Simulation summary

aqueous-phase [Zn(C6H5O3)(H2O)4]+, octahedral, singlet, ligand bound by 1 carbonyl O and 1 phenolic O; ligand, in any protonation state: maltolate by B3LYP-D4/C-PCM with no outer waters → bond length from Zn to the ligand's phenolic O 2.029 Å, bond length from Zn to the ligand's carbonyl O 2.094 Å, shortest zinc–water bond length 2.129 Å, longest Zn–OH2 bond length 2.195 Å